Computed values

r2SCAN meta-GGA predicts that PtRu2Ti3(101) [P4/mmm] (11.7-Å-thick slab) has a density of states within about 0.2 eV of the Fermi level of 0.739 states/eV per atom.